Computed values

Co3Ga2Al (space group P4/mmm) / GGA-PBEsol / density of states N(E) averaged over approximately E_F ± 0.4 eV 0.588 states/eV per atom
Ti2W2Co2NiPt (space group Cmmm), ε_biax = +1% in the (001) plane / r²SCAN / longest Pt–X distance (X = first-shell neighbor) 2.799 Å / lattice strain perpendicular to the (001) planes -1.344 %
Mo2VSi2 (space group P4/mbm), +2.4% biaxial strain parallel to (001), zero out-of-plane strain / r²SCAN / density of states N(E) averaged over approximately E_F ± 0.2 eV 0.790 states/eV per atom / strain-induced change in total energy 23.64 meV atom⁻¹ / direction-averaged in-plane stress σ_ip (positive for tension) 10.83 GPa
AlSbSiS (space group P3m1) / r2SCAN+D3(BJ) / density 3.414 g/cm³ / mean nearest-neighbour (NN) spacing 2.422 Å / cell length a 3.812 Å / unit-cell edge length c 8.074 Å / mean bond length between the Sb site and its 3 nearest neighbours 2.546 Å